Simulation summary

H-passivated Si(100)-2×1 with each dimer atom bonded to one H, reaction Mo(MeCp)(CO)2(NO) → MoC8H7NO3* (in which the surface's Si-Si bond parts; Mo(MeCp)(CO)2(NO) = dicarbonyl(methylcyclopentadienyl)(nitrosyl)molybdenum), 1.18 nm² periodic slab model / r²SCAN+rVV10 (remark: this method missed its lab check on barriers; a higher saddle may lie on the way) / activation barrier (from the adsorbed state) 2.48 eV / transition-state energy (relative to the separated reactants) 1.91 eV
α-cristobalite SiO2(101) with 4.9 Cl per nm², reaction Cl* + BuSH → SBu* + HCl (BuSH = butanethiol), 1.63 nm² cell / rev-vdW-DF2//r²SCAN+rVV10 (remark: r2SCAN+rVV10 missed its lab check on barriers) / activation barrier (from the adsorbed state) 1.35 eV / transition-state energy (relative to the separated reactants) 0.98 eV
non-crystalline Si3N4 with areal densities of 4.3 fluorine atoms/nm² and 4.3 NH groups/nm², etch step (*N)SiF3 + COF2(g) → *N(COF) + SiF4(g) (COF2 breaking the last Si-N back bond; once the site has reacted with 2 HF), at the Si atom initially coordinated to three F at 1.57, 1.58 and 1.58 Å and one N at 1.67 Å, breaking the 1.67 Å bond, 1.16 nm² supercell / rev-vdW-DF2//r²SCAN+rVV10 (remark: r2SCAN+rVV10 missed its lab check on barriers; its edge-sharing tetrahedra may be unusually reactive; one patch of a glass that a learned potential made; one site of one small amorphous model; the surface is metastable, as it has a lower form) / activation barrier (from the adsorbed state) 1.99 eV / transition-state energy (relative to the separated reactants) 1.57 eV / reverse barrier (from the adsorbed products) 2.84 eV
Cl-terminated Si0.5Ge0.5(100)-(2×1) surface with one Cl per dimer atom, etch step (*Ge)GeCl3 + Cl(g) → *Ge• + GeCl4(g) (Cl• breaking the last Ge-Ge back bond; once the site has reacted with 2 Cl2), site with one Ge initially bonded to three Cl (2.17, 2.17, 2.18 Å) and one Ge (2.57 Å), cell area 1.22 nm² / HSE06-D3(BJ)//r²SCAN+rVV10 with a ωB97M-V cluster correction (remark: r2SCAN+rVV10 missed its lab check on barriers; a lower path may exist; includes the strain of a crowded layer; one random arrangement of the alloy; semilocal DFT tends to lower or remove radicals' barriers) / activation barrier (from the adsorbed state) 0.56 eV / overall barrier (largest rise from any state to a later one, desorption included) 0.56 eV